Simulation summary

formula, symmetry, functional, remark, excess enthalpy over a mechanical mixture of C2/m Cs₃HSe₂O₈ and C2/m K₃HSe₂O₈ [meV/atom]
Cs2KHSe2O8, C2/m, PBEsol, doubtful: the cell and its end members may not have kept one structure, 2.118